orthorhombic Sr3AlAs3 [Cmce, No. 64] by PBEsol => formation energy -1.06 eV per atom
Cd2ZnTe3 [Cc] by r²SCAN+rVV10 => formation energy -0.52 eV per atom